DFT results

Task: estimate the r²SCAN result for LiYTi2O6 in #146.
Answer: density 4.07 g/cm³, energy above competing phases 23 meV/atom and cohesive energy 6.55 eV/atom

As measured, ZnPdF6 (R-3) has a density of 4.9 g/cm³ (LiSbF6 type, X-ray).
Task: estimate the r²SCAN result for ZnPdF6 in R-3.
Answer: density 4.91 g/cm³, energy above competing phases -79 meV/atom and cohesive energy 3.26 eV/atom

Q: What does GGA-PBE give for Ag2GeTe2 in #164?
A: The density is 6.99 g/cm³, the energy above competing phases is 21 meV/atom and the cohesive energy is 2.77 eV/atom.

Q: What does r2SCAN+rVV10 give for NaRhS2 in #166?
A: The density is 4.55 g/cm³, the energy above competing phases is 9 meV/atom and the cohesive energy is 4.20 eV/atom.

Task: estimate the GGA-PBE result for NiHf2Te2 in R-3m.
Answer: density 8.90 g/cm³, energy above competing phases 268 meV/atom, cohesive energy 4.91 eV/atom and states at Fermi level 0.96 per eV per atom

Q: What does r2SCAN+rVV10 give for Tl4InAs3 in #1 (without spin polarization)?
A: The density is 8.54 g/cm³, the cohesive energy is 2.70 eV/atom and the states at Fermi level is 0.038 per eV per atom.

Task: estimate the r²SCAN result for MnCo2 in I4/mmm.
Answer: density 8.22 g/cm³, energy above competing phases -50 meV/atom, cohesive energy 4.36 eV/atom and states at Fermi level 0.21 per eV per atom

Q: What does r2SCAN+D4 give for Sb(NH3)Cl5 in #8?
A: The density is 2.32 g/cm³ and the energy above competing phases is 166 meV/atom.

Q: What does r²SCAN give for K2OsBr6 in I4/mmm?
A: The density is 4.43 g/cm³, the energy above competing phases is -41 meV/atom and the cohesive energy is 3.04 eV/atom.

Q: What does optB86b-vdW give for LiHoO2 in #141?
A: The density is 6.78 g/cm³ and the energy above competing phases is 22 meV/atom.

Q: What does r²SCAN give for ordered Rb0.5K0.5BaF3 in #11?
A: The density is 4.39 g/cm³, the energy above competing phases is 47 meV/atom and the cohesive energy is 4.72 eV/atom.

Q: What does GGA-PBE give for Lu3Pt5Al in P-62m?
A: The density is 15.06 g/cm³, the energy above competing phases is 10 meV/atom, the cohesive energy is 6.03 eV/atom and the states at Fermi level is 0.57 per eV per atom.